gaseous Pt(PF3)2⁻, doublet, anion of: bis(trifluorophosphine)platinum by ωB97X-D3(BJ) => Hirshfeld charge q(Pt) -0.35 e, Hirshfeld charge on each trifluorophosphine ligand -0.33 e, Pt Hirshfeld spin population 0.48, Hirshfeld spin population on each trifluorophosphine ligand 0.26
gaseous Pt(CO)2(SMe2), name: dicarbonyl(dimethyl sulfide)platinum by ωB97X-D3(BJ) => Hirshfeld charge q(Pt) 0.02 e, Hirshfeld group charge per coordinated carbonyl -0.10 e, Hirshfeld charge on the dimethyl sulfide ligand 0.18 e